Computed values

formula  space group  theory  avg. NN distance at the Sc site (6 neighbors) [Å]
scandium vanadate  P2/c  DFT-PBEsol  2.173
Sc4S4TeSe  C2/m  DFT-HSE06  2.645